Computed values

Compound & System & Theory & Remark & Result \\
\hline
a-InGaZnO (In:Ga:Zn = 1:3:6) & O atom (bonded to 1 Ga and 3 Zn; 3.95 Å from the defect) at an O vacancy holding one H (charge -1; as H on metal; the missing O was bonded to 2 Ga and 2 Zn; nearest metals Ga at 1.3 Å, Zn at 1.8 Å, Zn at 2.0 Å, Zn at 3.1 Å and Ga at 3.6 Å) & r2SCAN meta-GGA & not checked against measurements; a learned potential made the glass; metals trap two of the electrons, and in HSE06 such forms are almost never as stable as charge +1; includes a lasting rearrangement of the glass; without the cell's charged background, about 0.2 eV higher per unit of positive charge; with the core hole its sign may differ & initial-state O 1s binding-energy shift (relative to its element's mean in the defect-free film) -0.17 eV; initial-state O 1s binding-energy shift (relative to the same atom without the defect) -0.16 eV \\
aqueous cleavage of the Si-C bond of Si(OH)3-CH2SiH3 (a cluster model of SiC or SiCO) by HF with H3O⁺ & 3 further explicit waters, etchant at 1 mol/L, its parts already together, dissociative path & ωB97M-V/SMD//B3LYP-D4 & this method missed its lab check & electronic energy of the reactant complex relative to the separated reactants -43.8 kJ/mol; electronic energy of the first transition state relative to the separated reactants (H transfer) 86.6 kJ/mol; electronic energy of the first intermediate relative to the separated reactants (with the bond whole) 68.7 kJ/mol; electronic energy of the second intermediate relative to the separated reactants (with the bond broken and nothing in its place) 59.1 kJ/mol; electronic energy of the product complex relative to the separated reactants -149.6 kJ/mol \\